Calculated properties

## gas-phase oxidative addition of N2H4 to RhCl3 to form Rh(NH2)2Cl3
ωB97M-V//ωB97X-D3(BJ) results
remark: this method missed its lab check on activation energies; a ground state's spin is unsure; spin-contaminated
enthalpy of the singlet transition state for step 2 of 2 relative to the separated reactants at 298 K: 5.6 kJ mol⁻¹

## ligand redistribution TaH(CH3)2Cl2(g) + AlH3(g) → TaH2(CH3)Cl2(g) + AlH2(CH3)(g)
CCSD(T)//ωB97X-D3(BJ) results
remark: not checked against measurements; its basis overbinds saddles with such heavy atoms, so the barrier is probably too low
enthalpy of the singlet transition state for step 2 of 2 relative to the separated reactants at 298 K: -43.4 kJ mol⁻¹